Formula  Space group  Case  Method  Remark  Result
As1 Au5 Mg1  P4/mmm, #123  neutral V_Mg defect, 28-atom cell, from the pure elements  DFT (PBEsol)  doubtful  formation energy E_f 2.1 eV
Ca1 O8 Sr1 W2  P2, #3  -  DFT (PBEsol)  -  transverse elastic wave velocity in the polycrystal 2.389 km/s; Debye temperature (elastic) 336.3 K; hole conductivity effective mass (directional harmonic mean) 2.105 mₑ
W3CrB4  Imm2  (010) surface, 7.7 Å film  DFT-LDA  doubtful: it includes the strain energy of another functional's geometry  γ_surf 4.5 J m⁻²
Ag2 B1 Ga1 S4(100) slab  I-4, #82  8.2 Å film  PET-MAD-S 1.6 (machine-learned potential)  -  γ_surf 0.6 J m⁻²
Cs2TlAs  P21/m  (010) surface, 5.0 Å film  WC  doubtful: it includes the strain energy of another functional's geometry  γ_surf 0.2 J m⁻²
Ba1 F5 La1  P4/mmm, #123  -  SevenNet-l3i5 (machine-learned potential)  -  volume per atom 16 Å³ per atom
Al5 Co2 Hf1  I4/mmm, #139  Au_Co defect, 1 in 8  MACE-MPA-0 (machine-learned potential)  -  ΔE_sub 0.8 eV
F6 In1 Na1 Ti1  P312, #149  neutral F_i defect, 27-atom cell  DFT (PBEsol)  -  net spin magnetisation per cell 1 Bohr magnetons; highest spin magnetic moment among all atomic sites 0.193 Bohr magnetons
Pt2 Si2 U1  Fmmm, #69  -  DFT (PBEsol)  -  cell length a 5.556 Å; unit-cell parameter b 5.782 Å; lattice parameter c 10.28 Å
As2 Cd2 Ra1  P-3m1, #164  -  HSE06 hybrid DFT  -  cell length a 4.577 Å; lattice parameter c 7.925 Å; ρ 6.937 g/cm3; average nearest-neighbour interatomic distance 2.893 Å; average distance from Ra to its 6 nearest neighbors 3.402 Å
N2 Nb1 Ta1  P3m1, #156  -  HSE06 hybrid DFT  -  density of states within about 0.4 eV of the Fermi energy 0.137 states/eV per atom
Ca1 Nb1 O7 Si2  C2, #5  neutral O_i defect, 33-atom cell  r2SCAN meta-GGA  -  density of states within about 0.4 eV of the Fermi energy 0.389 states/eV per atom
Rh1 Si2 Y2(010) slab  C2/m, #12  6.3 Å film  WC  -  vacuum work function 3.3 eV
Hg2 Mg1 S1 Se2  Cmc21, #36  In_Hg defect, 1 in 12  HSE06 hybrid DFT  -  calculated largest energy gap near the Fermi level 1.192 eV; calculated energy gap between occupied and unoccupied states 0.000 eV
Ga1 S3 Te4 Y8  R-3m, #166  neutral N_i defect, 32-atom cell  vdW-DF  -  density of states within about 0.4 eV of the Fermi energy 0.387 states/eV per atom
C2 Nb3 Ti3  Pmm2, #25  -  PET-MAD-S 1.6 (machine-learned potential)  -  transverse elastic wave velocity in the polycrystal 3.389 km/s; Debye temperature (elastic) 459.6 K
C2 Ge1 In1 Ti4  P-6m2, #187  -  SevenNet-0 (machine-learned potential)  -  compression modulus 135 GPa
Ga1 Li1 Se4 Zn2  I-42m, #121  Sn_Ga defect, 1 in 4  DFT-LDA  doubtful: it includes the strain energy of another functional's geometry  ΔE_sub 1.5 eV
Au1 Ca4 Pd2(10-11) slab  R-3m, #166  12.7 Å film  WC  -  density of states within about 0.2 eV of the Fermi energy 0.522 states/eV per atom
Cd1 Cs1 N3 O6  R3, #146  neutral H_i defect, 33-atom cell  optB88-vdW  -  net spin magnetisation per cell 1 Bohr magnetons; highest spin magnetic moment among all atomic sites 0.544 Bohr magnetons
Cl2 Li1 Rb1  P4/nmm, #129  -  DFT (PBEsol)  -  volume per atom 25 Å³ per atom
N3 Ti2 W2  I4/mmm, #139  -  r2SCAN meta-GGA  -  cell length a 4.241 Å; lattice parameter c 8.304 Å
Nb3 Se5  P1, #1  neutral V_Se defect (site 7 of 10), 48-atom cell, Nb-rich  r2SCAN meta-GGA  -  formation energy E_f 1.6 eV
BaCrS2  P4/nmm  (001) surface, 9.0 Å film  r2SCAN+rVV10  -  vacuum work function 3.1 eV